First-principles data

## unsupported 8-cation-layer HfO₂ (011) slab cleaved from the centrosymmetric orthorhombic Pbcn phase, indexed on a 4.9 × 5.7 × 5.2 Å cell, with 3 H2O taken up on each face per 38 Å² cell
r2SCAN+rVV10 results
remark: not checked against measurements
energy relative to the bulk monoclinic (P21/c) phase and free H2O at 0 K: 86.5 meV per cation
energy of the crystal that it was cut from relative to the bulk monoclinic (P21/c) phase: 120.4 meV per cation

## a free-standing (210) film of 8 cation layers cut from antipolar orthorhombic (Pbca) Hf0.5Zr0.5O2, indexed on a 10.0 × 5.2 × 5.1 Å cell, Hf and Zr in alternate planes, with 3 H2O taken up on each face per 73 Å² cell
r2SCAN on r2SCAN+rVV10 geometries results
remark: not checked against measurements
energy relative to the bulk monoclinic (P21/c) phase and free H2O at 0 K: 182.1 meV per cation
energy of the crystal that it was cut from relative to the bulk monoclinic (P21/c) phase: 41.3 meV per cation